First-principles data

BiSnSbO₆ (P3̄1c, no. 163) by r²SCAN → average vibrational frequency of the bismuth atoms 91 cm^-1, average vibrational frequency of the tin atoms 210 cm^-1, average vibrational frequency of the antimony atoms 237 cm^-1, average vibrational frequency of the oxygen atoms 436 cm^-1
CaBO2(OH) (P21/c) by r²SCAN → average vibrational frequency of the calcium atoms 222 cm^-1, average vibrational frequency of the hydrogen atoms 1685 cm^-1, average vibrational frequency of the boron atoms 902 cm^-1, average vibrational frequency of the oxygen atoms 481 cm^-1
Cs₂Al₂O(PO₄)₂ (P1̄, no. 2) by r²SCAN → average vibrational frequency of the cesium atoms 57 cm^-1, average vibrational frequency of the aluminum atoms 488 cm^-1, average vibrational frequency of the phosphorus atoms 646 cm^-1, average vibrational frequency of the oxygen atoms 505 cm^-1
Mn3Ge (Pmmn) by r²SCAN → average vibrational frequency of the manganese atoms 179 cm^-1, average vibrational frequency of the germanium atoms 166 cm^-1